Simulation summary

compound, case, functional, remark, net growth per cycle of ruthenium at a deposition temperature of 200 °C [atoms/nm²], net growth per cycle of ruthenium at a deposition temperature of 300 °C [atoms/nm²]
"Ru(0001) surface under thermal ALD of Ru with [RuCl2(CO)3]2, CH3CH2I and H2 supplied in turn", "doses: 10 Pa for 2 s then 100 Pa for 10 s then 100 Pa for 10 s, with 5 s purges", a mean-field microkinetic model on r2SCAN+rVV10//rev-vdW-DF2 (worse than guessing on published processes), "this model missed its lab check; the model has no sink for the precursor's carbon, so any that stays limits growth; self-limited growth", 0.53, 1.2